First-principles data

At the r2SCAN meta-GGA level, CdMg4O5 in I-4m2 shows a softest optical mode frequency at q = 0 (negative if unstable) of 77.82 1/cm.
According to DFT (PBEsol), Ca2SnTe3 in P-3m1 has a single-crystal elastic constant C13 of 31.73 GPa, a single-crystal elastic constant C33 of 66.22 GPa, a single-crystal elastic constant C44 of 36.43 GPa, a Hill-averaged Poisson ratio of 0.254, a polycrystalline longitudinal sound velocity of 3.832 km s⁻¹ and a vt (polycrystal) of 2.202 km s⁻¹.
At the HSE06 hybrid DFT level, Y2ZnGeO6 in R3 shows a calculated density of 5.960 g cm⁻³, an average distance from each atom to its closest neighbor of 1.978 Å, a unit-cell parameter a of 5.412 Å, a lattice parameter c of 13.57 Å and an average nearest-neighbor distance at the 6-coordinate Y site of 2.296 Å.
According to vdW-DF3-opt1, L21 TaNi2Al has a DOS near EF (about ±0.2 eV) of 0.579 states/eV per atom and an avg. Fermi velocity vF of 3.563 10⁵ m/s.
At the r2SCAN+D3(BJ) level, Mg2Hg4S3Se3 in P2/m shows a DOS near EF (about ±0.4 eV) of 0.218 states/eV per atom.
According to r2SCAN meta-GGA, SrCo2In2 in I4/mmm has an E_form of 0.16 eV per atom.
At the rVV10 level, Cr4SeS7 in Cm shows an E_form of -0.71 eV per atom.
According to DFT (PBEsol), lanthanum dititanate in C2/m has a directionally averaged long-wavelength refractive index of 2.049.
According to r2SCAN meta-GGA, zinc oxide in I4/m has a unit-cell parameter a of 8.197 Å, a lattice parameter c of 3.338 Å, a calculated density of 4.821 g cm⁻³ and an average distance from each atom to its closest neighbor of 1.897 Å. Experimentally, ZnO (P63mc) has a density of 5.61 g/cm³ (bulk).
According to PET-OMAD-S (machine-learned potential), PdCu4Bi in F-43m has an E_form of 0.00 eV per atom.
According to DFT (PBEsol), ZnHgTi2O6 in R3 (+2.4% [0001] uniaxial strain, lateral dimensions fixed) has a softest optical mode frequency at q = 0 (negative if unstable) of 81.03 1/cm, a mean electronic dielectric constant ε∞ of 6.534, a directionally averaged long-wavelength refractive index of 2.556 and an optical birefringence (extraordinary minus ordinary) of -0.155.
At the DFT (PBEsol) level, Ta3Au2 in I4/mmm shows a DOS near EF (about ±0.2 eV) of 0.617 states/eV per atom.
At the r2SCAN meta-GGA level, TiIrZnAl in F-43m ([111] axis strained uniaxially by -2%) shows a calculated direct band gap of 1.081 eV.
At the PET-OMat-S (machine-learned potential) level, L21 TiCo2Ge ((110) plane strained biaxially by -1%) shows a strain energy of 2.608 meV per atom and a mean in-plane stress σ∥ (positive = tensile) of -3.439 GPa.
At the HSE06 hybrid DFT level, Ag4TeS7 in P1 (+3.6% biaxial strain in the (001) plane, other dimensions held) shows a calculated energy band gap of 2.45 eV.
At the SevenNet-l3i5 (machine-learned potential) level, MgGaP in P4/nmm shows a mean atomic volume of 19.3 Å^3/atom.
At the DFT (PBEsol) level, TiAl5 in R-3c shows an E_form of -0.21 eV per atom.
At the r2SCAN meta-GGA level, L12-ordered Au3Cu (-4.5% [111] uniaxial strain, lateral dimensions fixed) (remark: doubtful) shows a DOS near EF (about ±0.2 eV) of 0.271 states/eV per atom and an avg. Fermi velocity vF of 9.586 10⁵ m/s.
At the optB88-vdW level, HfVW2 in Cmmm shows a DOS near EF (about ±0.2 eV) of 1.005 states/eV per atom and an avg. Fermi velocity vF of 4.100 10⁵ m/s.
According to TASK, In2BP3 in I-4m2 has a hole effective mass (harmonic mean over directions) of 0.216 m_0.
According to ωB97X, Ba2Y2O5 in C2/m ([100] axis strained uniaxially by -3%) has a calculated direct band gap of 9.285 eV.
According to DFT (PBEsol), SrMg2Y in Fm-3m has a DOS near EF (about ±0.2 eV) of 1.083 states/eV per atom, an avg. Fermi velocity vF of 3.125 10⁵ m/s, a Hill-averaged shear modulus GH of 16.10 GPa, a VRH-averaged elastic modulus E of 41.12 GPa, a single-crystal elastic constant C11 of 39.93 GPa and a single-crystal elastic constant C12 of 26.17 GPa.
At the DFT-LDA level, full-Heusler MnCo2Al shows a mean atomic volume of 10.7 Å^3/atom.
According to DFT (PBEsol), Ba6MgZnS8 in R32 has a hole effective mass (harmonic mean over directions) of 0.657 m_0, a Hill-averaged shear modulus GH of 24.01 GPa, a VRH-averaged elastic modulus E of 61.07 GPa, a single-crystal elastic constant C11 of 86.17 GPa and a single-crystal elastic constant C12 of 29.33 GPa.